Simulation summary

hybrid DFT (HSE06) run on (112̄0) Hf₂PSe surface (R3m, rhombohedral), 7.2-Å-thick slab (remark: doubtful: it includes the strain energy of another functional's geometry) finished: surface energy per unit area = 1.31 J/m^2
DFT (PBEsol) run on PdAuBi4 (P21/c), (001) surface, 10.2 Å film finished: surface energy per unit area = 0.41 J/m^2